When an O atom (bonded to 3 Ga at 1.83 to 1.91 Å) (the lower in coupling of 2 such) in amorphous In-Ga oxide (In:Ga = 1:5) (defect-free, quenched sample 7) is calculated with LAK on r²SCAN geometries (remark: such values missed their lab check; a learned potential made the glass), the electric quadrupole coupling constant C_Q of the O-17 nucleus is 4.18 MHz.
We ran r2SCAN on an O atom (neighbours Ga at 1.91 Å (which has 5 O), Ga at 2.02 Å (4 O), In at 2.32 Å (6 O), In at 2.35 Å (6 O); 1.75 Å from the defect) at an O vacancy (charge +2; the missing O was bonded to 3 Ga; nearest metals Ga at 1.6 Å, Ga at 2.3 Å, Ga at 3.0 Å, Ga at 3.2 Å and Ga at 3.3 Å) in a-InGaZnO (In:Ga:Zn = 1:4:1) (remark: such values missed their lab check; a learned potential made the glass; includes a lasting rearrangement of the glass) and found that its electric quadrupole coupling constant C_Q of the O-17 nucleus is -2.70 MHz and its asymmetry parameter η of the electric field gradient tensor is 0.78.
When an O atom (bonded to 3 Ga; 2.87 Å from the defect) at an O vacancy (charge 0; the missing O was bonded to 3 Ga; nearest metals Ga at 1.5 Å, Ga at 1.6 Å, Ga at 2.2 Å, Ga at 3.1 Å and Zn at 3.5 Å) in a-Ga-Zn-O (cation ratio Ga:Zn = 5:1) is calculated with r2SCAN (remark: such values missed their lab check; a learned potential made the glass), the electric quadrupole coupling constant C_Q of the O-17 nucleus is 5.38 MHz and the asymmetry parameter η of the electric field gradient tensor is 0.40.